{"formula": "MgCp2 adsorbed on hydroxylated rutile SnO2(110), with 4.7 terminal OH and 4.7 bridging OH per nm²", "case": "non-dissociative adsorption, θ = 0.78 nm⁻²", "xc": "r2SCAN+rVV10", "remark": "partly dissociated, with a bond stretched by over 18%; the gap nearly closes, so it's sensitive to the cell and method", "min. d(Mg–O), adsorbate Mg to surface O [Å]": 2.02, "largest change in Mg–C bond distance upon adsorption [Å]": 1.458, "largest change in d(C–C) from the free to the adsorbed molecule [Å]": -0.046}